Calculated properties

1. HfMg₂O₆Ti (R3, rhombohedral): r2SCAN+U enthalpy of formation -3.37 eV per atom
2. Ag₁₆Al₁₆GeS₈Se₂₃ (P2, monoclinic): r2SCANh theoretical E_g^SOC 1.28 eV, theoretical density 4.72 g cm⁻³, signed distance to the hull of all other phases (positive above) 40 meV/atom